Simulation summary

H* release from Mo((CH3)3CN)2(N(CH3)2)2* to form Mo(CH3C(CH2)(CH3)N)((CH3)3CN)(N(CH3)2)2* on Mo(321) bearing a coadsorbed Si layer of 5.4 atoms per nm², 1.67 nm² of surface per periodic cell
functional: r²SCAN+rVV10//rev-vdW-DF2
remark: the same calculation in rev-vdW-DF2 missed its lab check on clean surfaces' barriers; the clean surface was searched harder than the layer
difference in gas-referenced transition-state energy between the covered and clean surfaces (covered − clean): 2.18 eV

the reaction Ir(cod)(Cp)* → Ir(cyclo[CCH2CH2CHCHCH2CH2CH])(Cp)* + H* on Ir(211) precovered with 7.7 CO per nm², 1.82 nm² cell, cod: 1,5-cyclooctadiene
functional: RPBE//rev-vdW-DF2
remark: the clean surface was searched harder than the layer; it binds differently on the clean surface
difference in gas-referenced transition-state energy between the covered and clean surfaces (covered − clean): 2.36 eV